We ran LAK on r²SCAN geometries on an In atom (neighbours O at 2.09, 2.12, 2.12, 2.18 and 2.47 Å; nearest metal Ga at 3.00 Å; 5.31 Å from the defect) at an O vacancy holding one H (charge 0; as H on metal; the missing O was bonded to 1 In and 2 Ga; nearest metals Ga at 1.7 Å, In at 2.2 Å, Ga at 2.4 Å, Ga at 3.4 Å and Ga at 3.8 Å) in non-crystalline In–Ga–Zn oxide with [In]:[Ga]:[Zn] = 2:3:1 (remark: not checked against measurements; a learned potential made the glass; the isotropic part lacks core polarization; this form is never the stable one in HSE06) and found that its ¹¹⁵In hyperfine tensor average (A_xx + A_yy + A_zz)/3 is 709 MHz, its weakest principal hyperfine coupling to the indium-115 nucleus is 668 MHz, its principal value of A(¹¹⁵In) with the second-largest magnitude is 671 MHz and its ¹¹⁵In hyperfine interaction along the principal axis of strongest coupling is 787 MHz.

We ran HSE06 on r²SCAN geometries on an In atom (neighbours O at 2.02, 2.05, 2.09 and 2.18 Å; nearest metal Ga at 3.10 Å; 2.2 Å from the defect) at an O vacancy with one H 3.1 Å away (charge 0; as H on metal; the missing O was bonded to 1 In and 2 Ga; the metals nearest to the vacant site are Ga at 1.9 Å, Ga at 2.2 Å, In at 2.2 Å, Ga at 2.6 Å and Ga at 3.5 Å) in amorphous In-Ga oxide (In:Ga = 1:1) (remark: not checked against measurements; a learned potential made the glass; it may ionize in a larger cell; this method's Ga and In couplings were 30 to 70% too small in two measured radicals; the isotropic part lacks core polarization; this form is never the stable one in HSE06) and found that its ¹¹⁵In hyperfine tensor average (A_xx + A_yy + A_zz)/3 is 554 MHz, its weakest principal hyperfine coupling to the indium-115 nucleus is 531 MHz, its principal value of A(¹¹⁵In) with the second-largest magnitude is 532 MHz and its ¹¹⁵In hyperfine interaction along the principal axis of strongest coupling is 599 MHz.

We ran DFT (r2SCAN) on an In atom (neighbours O at 2.08, 2.09, 2.10, 2.20 and 2.27 Å; nearest metal Zn at 3.04 Å; 4.8 Å from the defect) at an O vacancy holding one H (charge 0; as H on metal; the missing O was bonded to 2 In and 1 Ga; nearest metals Ga at 1.8 Å, In at 2.3 Å, Zn at 2.9 Å, In at 3.0 Å and Ga at 3.1 Å) in low-density amorphous InGaZnO4 (4.75 g/cm³) (remark: not checked against measurements; a learned potential made the glass; this method's Ga and In couplings were 30 to 70% too small in two measured radicals; the isotropic part lacks core polarization; this form is never the stable one in HSE06) and found that its ¹¹⁵In hyperfine tensor average (A_xx + A_yy + A_zz)/3 is 201 MHz, its weakest principal hyperfine coupling to the indium-115 nucleus is 197 MHz, its principal value of A(¹¹⁵In) with the second-largest magnitude is 198 MHz and its ¹¹⁵In hyperfine interaction along the principal axis of strongest coupling is 208 MHz.

We ran DFT (r2SCAN) on an In atom (neighbours O at 2.07, 2.09, 2.16, 2.20 and 2.38 Å; nearest metal Ga at 3.03 Å; 4.32 Å from the defect) at an O vacancy holding one H (charge 0; as H on metal; the missing O was bonded to 1 In and 2 Ga; nearest metals Ga at 1.7 Å, Ga at 2.1 Å, In at 3.0 Å, Ga at 3.2 Å and Ga at 3.3 Å) in non-crystalline In–Ga–Zn oxide with [In]:[Ga]:[Zn] = 1:4:1 (remark: not checked against measurements; a learned potential made the glass; it may ionize in a larger cell; this method's Ga and In couplings were 30 to 70% too small in two measured radicals; the isotropic part lacks core polarization; this form is never the stable one in HSE06) and found that its ¹¹⁵In hyperfine tensor average (A_xx + A_yy + A_zz)/3 is 125 MHz, its weakest principal hyperfine coupling to the indium-115 nucleus is 122 MHz, its principal value of A(¹¹⁵In) with the second-largest magnitude is 124 MHz and its ¹¹⁵In hyperfine interaction along the principal axis of strongest coupling is 127 MHz.

When an In atom (neighbours O at 2.11, 2.14, 2.16 and 2.21 Å; nearest metal In at 2.90 Å; 2.14 Å from the defect) with the most spin in its sphere at an O vacancy with one H 3.4 Å away (charge 0; as H on metal; the missing O was bonded to 2 In and 1 Ga; the metals nearest to the vacant site are In at 2.0 Å, In at 2.1 Å, In at 3.4 Å, In at 3.5 Å and In at 3.7 Å) in amorphous In-Ga oxide (In:Ga = 3:1) is calculated with LAK on r²SCAN geometries (remark: not checked against measurements; a learned potential made the glass; the isotropic part lacks core polarization; this form is never the stable one in HSE06), the ¹¹⁵In hyperfine tensor average (A_xx + A_yy + A_zz)/3 is 2520 MHz, the weakest principal hyperfine coupling to the indium-115 nucleus is 2446 MHz, the principal value of A(¹¹⁵In) with the second-largest magnitude is 2449 MHz and the ¹¹⁵In hyperfine interaction along the principal axis of strongest coupling is 2667 MHz.